Computed values

Task: estimate the DFT (r2SCAN) result for ReCaO$_{4}$ in Pbcn.
Answer: main component V$_{zz}$ of the EFG tensor at Ca -1.44 ×10²¹ V/m², quadrupole asymmetry parameter for calcium 0.07, unsigned quadrupole coupling constant (QCC) of Ca 1.43 MHz, position of the highest-frequency peak in the calcium NQR spectrum 0.305 MHz, main component V$_{zz}$ of the EFG tensor at Re 10.2 ×10²¹ V/m² and quadrupole asymmetry parameter for rhenium 0.98